Computed values

Boltzmann equation in r2SCAN+U run on FeO₄Sb in Cmmm finished: off-diagonal share of the phonon thermal conductivity at room temperature in an r2SCAN+U BTE calculation = 0.80 %, mean fractional linewidth ⟨Γ/ω⟩ at room temperature from the r2SCAN+U phonon Boltzmann equation = 0.98 %
r²SCAN run on inverse spinel Ga₂MgO₄ in Imma finished: volumetric mass density = 5.35 g/cm3, decomposition energy (negative if stable) = 6 meV atom⁻¹, atomisation energy per atom = 5.07 eV atom⁻¹; vs measured: Ga2MgO4 (inverse spinel, Fd-3m): density 5.33 g/cm³
r²SCAN run on CdPd₃Zr₂ in P4mm, (001) slab finished: specific surface energy = 1.49 J/m²
Eliashberg theory (on r2SCAN's linear response, with PBEsol's spin-orbit correction) run on MoPt₄ in Immm, spin-orbit: if heavy finished: superconducting transition temperature from isotropic Eliashberg theory = 0.9 K, anisotropic Migdal–Eliashberg critical temperature T_c (r²SCAN, SOC-corrected where applicable) = 3.0 K, electron-phonon interaction constant λ = 0.50, r2SCAN logarithmically averaged phonon energy ħω_log, with the spin-orbit coupling correction if any = 12.6 meV, Sommerfeld coefficient γ (r2SCAN, SOC-corrected where applicable) = 16.14 mJ/(mol K²), clean-limit London penetration depth (r2SCAN, with any spin-orbit correction) = 49 nm
r²SCAN run on AsGeSc₂ in Cmcm, (010) slab finished: work function φ = 4.24 eV
Boltzmann equation in r2SCAN+U, with Se's mass set to 127.6 run on Cr₂O₈PbSe in Cmmm, temperature: 300, mass of: Se, mass: 127.6 (remark: without scattering by spins) finished: κ_ph along b (300 K, Peierls–Boltzmann equation, r²SCAN+U, mass substitution on one element) = 12.45 W/(m K), phonon thermal conductivity in the c direction at room temperature from the BTE with r2SCAN+U force constants and an artificial mass for one element = 18.62 W/(m K)
r2SCAN+rVV10 run on Sb₂SiZn in I-42d, (101) slab finished: IP = 4.60 eV
HSE06 run on H₃LiMg in R3c (remark: with a line 98% as strong at 823 cm⁻¹) finished: wavenumber of the most intense infrared band calculated with HSE06 = 550 1/cm
Boltzmann equation in PBEsol run on cubic HgTe in F-43m, temperature: 300 finished: average phonon linewidth-to-frequency ratio at room temperature from the Boltzmann transport equation with PBEsol = 3.89 %, coherence fraction κ_C/κ_L at room temperature (PBEsol, BTE) = 3.37 %
HSE06 run on Mn₂P₂Ra in I4/mmm finished: calculated bandgap energy = 1.13 eV
HSE06 run on O₉Sc₂Se₃ in P6₃/m finished: calculated bandgap energy = 5.78 eV
r2SCAN+rVV10 run on SrPtSi in P213, (520) surface finished: work function φ = 3.59 eV
Boltzmann equation in r2SCAN+U run on Cu11Mn13O32 in C2/m finished: off-diagonal share of the phonon thermal conductivity at room temperature in an r2SCAN+U BTE calculation = 14.81 %, mean fractional linewidth ⟨Γ/ω⟩ at room temperature from the r2SCAN+U phonon Boltzmann equation = 2.09 %
r²SCAN run on Ga₅Ru₃Sm₂ in Ibam (remark: 4f moments left out; the magnetic order is undecided) finished: maximum atomic magnetic moment μ_max = 0.58 μ_B, μ_0M = 0.03 T, magnitude of the spin polarization at the Fermi level = 6 %, energy by which FM order is favored over the best competing order = 1 meV per magnetic atom
r²SCAN run on Zr2NiRu in Fm-3m finished: shear modulus G = 48 GPa, elastic modulus = 132 GPa
r2SCAN, quasi-harmonic to first order run on double perovskite InO₆OsSr₂ finished: r²SCAN orientation-averaged coefficient of linear thermal expansion at room temperature = 7.7 ppm/K, average linear thermal expansion coefficient from 300 to 1000 K calculated with r2SCAN = 9.0 ppm/K, mode-averaged Grüneisen parameter at room temperature calculated with the r²SCAN functional = 1.45, isochoric temperature derivative of pressure at room temperature from r2SCAN = 3.71 MPa/K